* 4H-SiC, interstitial Ir atom, 4H polytype, charge +3: r2SCAN (remark: such values missed their lab check) initial-state C 1s binding-energy shift from the perfect crystal (mean over 3 atoms 2.2 Å from the defect's centre, the lower in value of 2 sorts there) 2.24 eV, initial-state C 1s binding-energy shift from the perfect crystal (mean over 3 atoms 2.2 Å from the defect's centre, the higher in value of 2 sorts there) 2.47 eV